Calculated properties

SiH2(NHtBu)2 adsorbed on bare rutile TiO2(110), coverage 0.65 per nm², intact
functional: r2SCAN+rVV10
remark: at best metastable, as a reacted form is lower in r2SCAN+rVV10
d_min(N_ads-Ti_surf): 2.37 Å
shortest N-H···O hydrogen bond length, from adsorbate H to acceptor O: 1.98 Å
largest Δd(Si-N) on adsorption: 0.078 Å
largest Δd(C-N) on adsorption: 0.075 Å
largest Δd(N-H) on adsorption: 0.021 Å